crystal; case; method; result
gaseous AlMe(NCO); name: (isocyanato)(methyl)aluminium; ωB97M-V//ωB97X-D3(BJ); "Al 3s AO contribution to the ionized MO (vertical ionization) 36 %; Al 3p AO contribution to the ionized MO (vertical ionization) 31 %; C 2p AO contribution to the ionized MO (vertical ionization) 14 %; residual weight of the vertically ionized orbital after projecting out the occupied free-atom shells 6 %; r_rms of the orbital vacated on vertical ionisation 1.9 Å"
gaseous Al(OEt); name: ethoxoaluminium; ωB97M-V//ωB97X-D3(BJ); "Al 3s AO contribution to the ionized MO (vertical ionization) 75 %; Al 3p AO contribution to the ionized MO (vertical ionization) 13 %; r_rms of the orbital vacated on vertical ionisation 1.6 Å"